Calculated properties

According to r²SCAN+rVV10, ordered Cd0.8Zn0.2S in P3m1, trigonal has a volume of 23.9 Å³ per atom. According to r²SCAN+U, Na3MoO5 in P4/nmm (remark: the magnetic order is undecided) has a net magnetic moment of 0.11 μB per atom. According to PBE0, BaSrYAlO5 in Ima2 has a theoretical band gap of 6.39 eV. According to r²SCAN, the (112) surface of CoAl in Imma, orthorhombic has a work function of 4.69 eV. At the HSE level, RbNaLu2O4 in P-6m2 shows a theoretical band gap of 5.22 eV. According to r²SCAN, the (001) surface of Na2Ca(CO3)2 in P-4, tetragonal has an ionization potential of 5.25 eV. At the r²SCAN level, the (10-13) surface of La2Ni2Se in P6_3/mmc, hexagonal shows a surface energy of 0.94 J/m². According to r²SCAN, Ti2AlC in R-3m, rhombohedral has a formation energy of -0.61 eV per atom. According to r²SCAN, the (110) surface of Mg2NiIr5B2 in P4/mbm, tetragonal has a surface energy of 2.16 J/m². According to the study of a defect (r²SCAN, against HSE06's band edges), a hydrogen interstitial in α-Zn2SiO4 has a defect's formation energy in mid-gap, under the growth that favours it of 0.42 eV. At the r²SCAN level, K9Al3H4F14 in P21/c shows a formation energy of -2.73 eV per atom. According to r²SCAN+rVV10, the (011) surface of SrGa2Se4 in Cccm has an ionization potential of 6.28 eV. At the r²SCAN+rVV10 level, HgGa2Se2 in R-3m shows a volume of 26.4 Å³ per atom. According to r²SCAN+rVV10, CaBe2Te2 in R-3m, rhombohedral has a density of 4.42 g/cm³, an energy above competing phases of 452 meV/atom, a cohesive energy of 3.50 eV/atom and a states at Fermi level of 0.07 per eV per atom. According to r²SCAN, Ir3Zn2Al2 in I4/mmm, tetragonal has a density of 13.45 g/cm³, an energy above competing phases of 18 meV/atom, a cohesive energy of 5.22 eV/atom and a states at Fermi level of 0.13 per eV per atom. At the PBE0 level, CaLaBiO2F4 in P3m1, trigonal shows a volume of 15.1 Å³ per atom.